Simulation summary

Crystal & Space group & Case & Method & Remark & Result \\
\hline
K2Ag2UTe4 & C2/m & - & r2SCAN+rVV10 & - & theoretical VBM–CBM gap 0.0 eV \\
IrBr$_{2}$Cl$_{2}$ & #10 & - & DFT-HSE06 & - & theoretical direct gap E$_{g}$^dir 0.39 eV \\
Nb2Ru5CuB2 & P4/mbm & - & DFT-r2SCAN & - & imaginary part of the interband dielectric function at 3 eV 25; imaginary part of the interband dielectric function at 5 eV 12 \\
Sc$_{2}$Ni$_{17}$ & #166 & - & DFT-r2SCAN & - & mean atoms-in-molecules (AIM) basin volume for Sc 10.7 Å3; mean atoms-in-molecules (AIM) basin volume for Ni 11.9 Å3 \\
ordered SrCu$_{2}$Sn$_{1.5}$Ge$_{0.5}$ & #115 & - & DFT-r2SCAN & - & real part of the dielectric function at 633 nm -7.9; imaginary part of the dielectric constant at a wavelength of 633 nm 8.6 \\
Na$_{3}$NiGa$_{2}$O$_{6}$ & #12 & - & r2SCAN+U & - & electron band mass 9.00 m_0 \\
AlIrCl$_{6}$ & #5 & - & r2SCAN+rVV10 & - & effective mass of electrons at an angle of 3° to [101] 1.8 m_0; b-axis electron effective mass 4.9 m_0; effective mass of electrons at an angle of 4° to [10$\bar{1}$] 27 m_0 \\
Pt2AlCrO8 & Immm & - & DFT-r2SCAN & - & net magnetic moment μ 0.1 Bohr magnetons per atom \\
Er$_{5}$Sb$_{3}$ & #193 & - & r2SCAN+rVV10 & - & G 43.4 GPa; Young's modulus E 110 GPa; Poisson's ratio (μ) 0.26; mass per unit volume 9.58 g/cm3; incompressibility K 76.8 GPa; A$_{U}$ 0.12 \\
MnP3O9 & P212121 & - & DFT-HSE06 & - & maximum magnitude of the atomic-sphere moment μ(Mn) 3.34 μ_B \\
Cu$_{7}$Ag & #12 & - & DFT-r2SCAN & - & stiffness coefficient c$_{44}$ 42.1 GPa; stiffness coefficient c$_{55}$ 44.3 GPa; stiffness coefficient c$_{66}$ 66.4 GPa; stiffness coefficient c$_{15}$ 24.2 GPa; stiffness coefficient c$_{25}$ -26.1 GPa; stiffness coefficient c$_{35}$ 1.8 GPa \\
Pd2TaGa & P4/mmm & - & DFT-r2SCAN & - & unscreened plasma energy of the conduction electrons 6.12 eV; lowest principal unscreened plasma frequency 5.64 eV; lowest-energy plasmon 12.55 eV; −ε$_{1}$/ε$_{2}$ at 633 nm 0.39; absorptance averaged over the solar spectrum in the opaque limit 37 %; light transmittance τ$_{v}$ of a 10 nm layer 35 % \\
orthorhombic MnCoSi & #62 & - & DFT-r2SCAN & - & Mn 3d electron count per atom (filled states) 5.7; occupied Mn 3d band center relative to the Fermi level -2.98 eV; Co 3d electron count per atom (filled states) 8.0; occupied Co 3d band center relative to the Fermi level -2.37 eV; Si 3p electron count per atom (filled states) 3.2; occupied Si 3p band center relative to the Fermi level -4.45 eV \\
Rb$_{3}$Ca(PO$_{4}$)$_{2}$ & #12 & - & DFT-r2SCAN & - & volume per atom 16 Å³/atom \\
Na$_{3}$Sc$_{3}$PaSe$_{8}$ & #166 & - & DFT-HSE06 & - & theoretical direct gap E$_{g}$^dir 1.63 eV \\
Tl$_{4}$RhSbCl$_{12}$ & #123 & - & r2SCAN+rVV10 & - & in-plane electron effective mass m*$_{ab}$ 0.79 m_0; c-axis electron effective mass 1.1 m_0 \\
VCo10B3 & Fm-3m & - & r2SCAN with spin–orbit coupling & - & μ$_{orb}$ of V (spins ∥ a) -0.012 μ_B \\
TbCoGa5 & P4/mmm & - & DFT-r2SCAN & - & enthalpy of formation -0.5 eV per atom \\
KTl2MoF6 & Fm-3m & - & r2SCAN+U & - & density of states effective mass for electrons 0.77 m_0; N$_{c}$ at 300 K 1.7e+19 per cm³; E(next same-spin CB) − E(lowest CB) 0.90 eV; separation between E$_{c}$↑ and E$_{c}$↓ 0.08 eV; m$_{h}$ 15 m_0; DOS effective mass m*$_{DOS}$ (holes) 24 m_0 \\
Ba$_{2}$DyNpO$_{6}$ & #12 & - & r2SCAN shifted to the HSE06 gap & - & n(589 nm) at 62° from the a axis 2.00; index of refraction at 589 nm along a principal axis tilted 7° from b 2.00; n(589 nm) at 27° from c 2.02 \\
orthorhombic K$_{2}$SO$_{4}$ & - & - & DFT-r2SCAN & - & stiffness coefficient c$_{11}$ 63.2 GPa; stiffness coefficient c$_{12}$ 23.6 GPa; stiffness coefficient c$_{13}$ 21.9 GPa; stiffness coefficient c$_{22}$ 56.9 GPa; stiffness coefficient c$_{23}$ 19.8 GPa; stiffness coefficient c$_{33}$ 60.6 GPa \\
C$_{10}$H$_{10}$F$_{2}$O$_{6}$ & #2 & - & r2SCAN+rVV10 & - & E above hull 267 meV atom⁻¹; crystal binding energy relative to isolated atoms 4.86 eV per atom; mass per unit volume 1.73 g/cm3 \\
LaAgTa$_{2}$O$_{7}$ & #119 & - & DFT-r2SCAN & - & G 33.7 GPa; Young's modulus E 91.9 GPa; Poisson's ratio (μ) 0.36; mass per unit volume 7.37 g/cm3; incompressibility K 106 GPa; A$_{U}$ 10 \\
Na2DySbTe4 & P2/m & - & DFT-HSE06 & 4f levels left out & theoretical VBM–CBM gap 1.4 eV \\
Y$_{2}$Pt$_{2}$Ag & #127 & - & DFT-r2SCAN & - & energy width ΔE of the hyperbolic window 0.00 eV; average interband contribution to Im(ε) in the 800–2500 nm range 41 \\
FeCoRhPt & #119 & - & DFT-r2SCAN & - & net magnetic moment μ 1.6 Bohr magnetons per atom \\
LaSnS & #129 & - & r2SCAN+rVV10 & - & compression modulus 71 GPa \\
KCuRhBr$_{6}$ & #5 & - & r2SCAN+U+rVV10 & - & net magnetic moment μ 0.1 Bohr magnetons per atom \\
Rb$_{2}$N$_{3}$ & #43 & - & DFT-HSE06 & - & theoretical VBM–CBM gap 0.0 eV \\
ordered SnSe$_{0.5}$S$_{1.5}$ & #8 & Mössbauer hyperfine parameters of 119Sn & r2SCAN+rVV10 & - & average isomer shift relative to CaSnO$_{3}$ or SnO$_{2}$ 1.16 mm/s \\
Hf$_{3}$PdN & #63 & - & DFT-r2SCAN & - & D(E$_{F}$) 0.43 per eV per atom \\
Li$_{3}$P$_{11}$ & #8 & - & r2SCAN shifted to the HSE06 gap & - & refractive index at 589 nm normal to the ab plane 2.87; refractive index along the a axis at 589 nm 3.04; index of refraction along b at a wavelength of 589 nm 3.16 \\